Simulation summary

Q: What does HSE06 hybrid DFT give for Ge3SSeTe [Cm]?
A: The theoretical energy band gap is 0.8 eV.

Task: estimate the HSE06+D3 result for orthorhombic Cl3F [Cmc21] (at a pressure of 8 GPa).
Answer: theoretical energy band gap 3.7 eV

Task: estimate the PBEsol+DMFT result for VCo2Zn [I4/mmm].
Answer: theoretical energy band gap 0.0 eV

Task: estimate the rev-vdW-DF2 result for monoclinic Cs3KAuI2Cl [Pm].
Answer: theoretical energy band gap 3.3 eV